TaMo2ReSe8 (tantalum molybdenum rhenium selenide) [Pmm2], In_Mo defect (site 2 of 2), 1 in 4 by PBEsol+DMFT → highest long-lived on-site d-electron moment in the paramagnetic (PM) phase 0.449 Bohr magnetons, largest instantaneous d-shell magnetic moment 1.821 Bohr magnetons
Ag2Cr3TaS8 (silver chromium tantalum sulfide) [P2/m], neutral V_S defect (next to 2 Ag and 3 Cr), 28-atom cell by PBEsol+DMFT (remark: not the ground state) → highest long-lived on-site d-electron moment in the paramagnetic (PM) phase 3.232 Bohr magnetons, largest instantaneous d-shell magnetic moment 3.456 Bohr magnetons
Nb4ZnSnC2 (niobium zinc tin carbide) [P-6m2], (11-20) slab, 6.3 Å film by PBEsol+DMFT → highest long-lived on-site d-electron moment in the paramagnetic (PM) phase 0.157 Bohr magnetons, largest instantaneous d-shell magnetic moment 1.710 Bohr magnetons, quasiparticle mass enhancement 1/Z 1.091
Nb4VN5 (niobium vanadium nitride) [P-6m2], C_N defect (site 2 of 3), 1 in 20 by PBEsol+DMFT → highest long-lived on-site d-electron moment in the paramagnetic (PM) phase 0.124 Bohr magnetons, largest instantaneous d-shell magnetic moment 1.690 Bohr magnetons
triclinic BiTaO4, Ni_Bi defect (site 2 of 2), 25% Ni by PBEsol+DMFT → highest long-lived on-site d-electron moment in the paramagnetic (PM) phase 1.079 Bohr magnetons, largest instantaneous d-shell magnetic moment 1.373 Bohr magnetons
TaNb2WS8 [Imm2] by PBEsol+DMFT → highest long-lived on-site d-electron moment in the paramagnetic (PM) phase 0.255 Bohr magnetons, largest instantaneous d-shell magnetic moment 1.684 Bohr magnetons, quasiparticle mass enhancement 1/Z 1.130
MnCo2Ge (manganese cobalt germanide) [Fm-3m], Nb_Mn defect, 1 in 8 by PBEsol+DMFT → highest long-lived on-site d-electron moment in the paramagnetic (PM) phase 3.444 Bohr magnetons, largest instantaneous d-shell magnetic moment 3.618 Bohr magnetons
intermetallic Mn6FePt [P4/mmm], Os_Fe defect, 1 in 4 by PBEsol+DMFT → highest long-lived on-site d-electron moment in the paramagnetic (PM) phase 1.981 Bohr magnetons, largest instantaneous d-shell magnetic moment 2.734 Bohr magnetons
intermetallic HfCo4Zn8 [C2/m], neutral Co_Zn defect (12-fold site), 26-atom cell by PBEsol+DMFT → highest long-lived on-site d-electron moment in the paramagnetic (PM) phase 0.680 Bohr magnetons, largest instantaneous d-shell magnetic moment 1.523 Bohr magnetons
Ti2TaNbC4 (titanium tantalum niobium carbide) [R-3m] by PBEsol+DMFT → highest long-lived on-site d-electron moment in the paramagnetic (PM) phase 0.080 Bohr magnetons, largest instantaneous d-shell magnetic moment 1.646 Bohr magnetons
Hf3TiAu4 [Fmm2] by PBEsol+DMFT → highest long-lived on-site d-electron moment in the paramagnetic (PM) phase 1.277 Bohr magnetons, largest instantaneous d-shell magnetic moment 1.941 Bohr magnetons
intermetallic HfZrIr2Ni2 [Pm] by PBEsol+DMFT → highest long-lived on-site d-electron moment in the paramagnetic (PM) phase 0.106 Bohr magnetons, largest instantaneous d-shell magnetic moment 1.037 Bohr magnetons, quasiparticle mass enhancement 1/Z 1.254